Simulation summary

LiLaNb2O7 in No. 119 was studied in AM05 (remark: doubtful: it includes the strain energy of another functional's geometry), where its heat of formation equals -2.98 eV per atom.
CsAsBr4 in Cmmm was studied in PET-OMAD-S (machine-learned potential), where its heat of formation equals -0.93 eV per atom.
Sr2NbTiO6 in P4/mmm was studied in DFT (PBE), where its heat of formation equals -3.00 eV per atom.
Within DFT (PBEsol), TiZrCu in I4mm is found to have a heat of formation of -0.12 eV per atom.